r2SCANh gives β-GaAlO₃ (remark: without LO-TO splitting) a highest-frequency Γ mode without LO–TO splitting of 815 cm-1.